Calculations on MnLiFrSe2 (space group I-4m2, no. 119) with r2SCAN+rVV10 yield a number of 3d electrons per manganese atom in filled states of 5.4, an occupied Mn 3d band centre relative to the VBM of -2.44 eV, a number of 4p electrons per selenium atom in filled states of 5.2 and an occupied Se 4p band centre relative to the VBM of -1.98 eV.
Calculations on Zn23Er6 (space group Fm-3m, no. 225) with DFT (r2SCAN) yield a number of 5d electrons per erbium atom in filled states of 2.8, an occupied Er 5d band centre relative to EF of -2.10 eV, a number of 3d electrons per zinc atom in filled states of 10 and an occupied Zn 3d band centre relative to EF of -7.71 eV.
With DFT (r2SCAN), we obtain for Al3Zn4CuLa2 (space group P-4m2, no. 115) a number of 3d electrons per zinc atom in filled states of 9.9, an occupied Zn 3d band centre relative to EF of -7.39 eV, a number of 3p electrons per aluminum atom in filled states of 2.9 and an occupied Al 3p band centre relative to EF of -2.41 eV.
Calculations on TiSe2I2 (space group P-1, no. 2) with r2SCAN+rVV10 yield a number of 3d electrons per titanium atom in filled states of 2.8, an occupied Ti 3d band centre relative to the VBM of -2.06 eV, a number of 4p electrons per selenium atom in filled states of 4.2, an occupied Se 4p band centre relative to the VBM of -3.25 eV, a number of 5p electrons per iodine atom in filled states of 5.3 and an occupied I 5p band centre relative to the VBM of -2.16 eV.
Calculations on ScBaTlCl6 (space group P-31c, no. 163) with r2SCAN+rVV10 yield a number of 6s electrons per thallium atom in filled states of 2.0, an occupied Tl 6s band centre relative to the VBM of -2.87 eV, a number of 6p electrons per thallium atom in filled states of 0.7, a number of 5p electrons per barium atom in filled states of 6.0, an occupied Ba 5p band centre relative to the VBM of -11.32 eV and a number of 3d electrons per scandium atom in filled states of 1.5.
Calculations on Ga4InPt3Sr2 (space group P-4m2, no. 115) with DFT (r2SCAN) yield a number of 4s electrons per gallium atom in filled states of 1.3, an occupied Ga 4s band centre relative to EF of -6.57 eV, a number of 4p electrons per gallium atom in filled states of 2.3 and an occupied Ga 4p band centre relative to EF of -3.14 eV.
With DFT (r2SCAN), we obtain for PbRb2F6 (space group P-3m1, no. 164) a number of 4p electrons per rubidium atom in filled states of 6.0, an occupied Rb 4p band centre relative to the VBM of -6.22 eV, a number of 6s electrons per lead atom in filled states of 0.8, an occupied Pb 6s band centre relative to the VBM of -5.33 eV, a number of 6p electrons per lead atom in filled states of 0.7 and an occupied Pb 6p band centre relative to the VBM of -2.19 eV.
Calculations on AlGaPt4Sc2 (space group P4/mmm, no. 123) with DFT (r2SCAN) yield a number of 3d electrons per scandium atom in filled states of 1.8, an occupied Sc 3d band centre relative to EF of -3.36 eV, a number of 5d electrons per platinum atom in filled states of 9.0, an occupied Pt 5d band centre relative to EF of -3.81 eV, a number of 4s electrons per gallium atom in filled states of 1.2 and an occupied Ga 4s band centre relative to EF of -7.30 eV.
Calculations on InRhDy (space group P-62m, no. 189) with DFT (r2SCAN) yield a number of 5p electrons per indium atom in filled states of 2.1 and an occupied In 5p band centre relative to EF of -2.64 eV.
With DFT (r2SCAN), we obtain for Ho4BaSi5O17 (space group P2_1/m, no. 11) a number of 5p electrons per barium atom in filled states of 5.9, an occupied Ba 5p band centre relative to the VBM of -10.31 eV, a number of 5d electrons per holmium atom in filled states of 1.2, an occupied Ho 5d band centre relative to the VBM of -2.79 eV, a number of 3p electrons per silicon atom in filled states of 0.9 and an occupied Si 3p band centre relative to the VBM of -3.91 eV.
Calculations on Sc3Ir2 (space group P-3m1) with DFT (r2SCAN) yield a number of 3d electrons per scandium atom in filled states of 1.8, an occupied Sc 3d band centre relative to EF of -2.22 eV, a number of 5d electrons per iridium atom in filled states of 8.2 and an occupied Ir 5d band centre relative to EF of -2.73 eV.
Calculations on Cu7BiO12 (space group Im-3, no. 204) with DFT (r2SCAN) yield a number of 6s electrons per bismuth atom in filled states of 1.9, an occupied Bi 6s band centre relative to the VBM of -8.23 eV, a number of 6p electrons per bismuth atom in filled states of 1.2, an occupied Bi 6p band centre relative to the VBM of -3.80 eV, a number of 3d electrons per copper atom in filled states of 9.0 and an occupied Cu 3d band centre relative to the VBM of -3.35 eV.
Calculations on AuHf4C3 (space group P6_3/mmc, no. 194) with DFT (r2SCAN) yield a number of 5d electrons per hafnium atom in filled states of 2.8, a number of 5d electrons per gold atom in filled states of 9.5, an occupied Au 5d band centre relative to EF of -4.84 eV, a number of 2p electrons per carbon atom in filled states of 3.4 and an occupied C 2p band centre relative to EF of -3.23 eV.
With r2SCAN+rVV10, we obtain for Na2PbCeSe4 (space group P2/m) a number of 6s electrons per lead atom in filled states of 1.9, an occupied Pb 6s band centre relative to the VBM of -6.72 eV, a number of 6p electrons per lead atom in filled states of 1.6, a number of 5d electrons per cerium atom in filled states of 2.1, a number of 4f electrons per cerium atom in filled states of 1.0 and an occupied Ce 4f band centre relative to the VBM of -1.13 eV.
Calculations on Ga2Ba5Se8 (space group Cmce, no. 64) with r2SCAN+rVV10 yield a number of 5p electrons per barium atom in filled states of 6.0, an occupied Ba 5p band centre relative to the VBM of -12.46 eV, a number of 4s electrons per gallium atom in filled states of 1.0, an occupied Ga 4s band centre relative to the VBM of -7.07 eV, a number of 4p electrons per gallium atom in filled states of 1.9 and a number of 4p electrons per selenium atom in filled states of 5.1.
With r2SCAN+rVV10, we obtain for BaTeSe (space group C2, no. 5) a number of 5p electrons per barium atom in filled states of 6.0, an occupied Ba 5p band centre relative to the VBM of -12.70 eV, a number of 5s electrons per tellurium atom in filled states of 1.9, an occupied Te 5s band centre relative to the VBM of -10.21 eV, a number of 5p electrons per tellurium atom in filled states of 4.7 and an occupied Te 5p band centre relative to the VBM of -1.78 eV.